DFT results

The band of the skeletal bend at C bonded to three C and Ru (mixed with the antisymmetric Ru-C stretch of CH bonded to two C and Ru; one mode per cell) at the reacting site before the step O-H* + O-Ru(EtCp)* → (O)2Ru* + EtCpH (earlier: Ru(EtCp)(dmpd) binds at O-H and loses dmpd as Hdmpd; dmpd = 2,4-dimethylpentadienyl) on SiO₂ (amorphous, surface OH: 4.1 nm⁻²) (1.5 nm² per periodic cell) was studied in rev-vdW-DF2 (remark: such values missed their lab check in r2SCAN+rVV10; one small patch, and a learned potential made the glass), where its harmonic normal-mode frequency equals 579 cm⁻¹.